DFT results

zinc hexafluorogermanate (ZnGeF6) in P-31c by PBEsol -> volume per atom 12 A^3/atom
MgO in Fm-3m by rev-vdW-DF2 -> me* 0.35 mₑ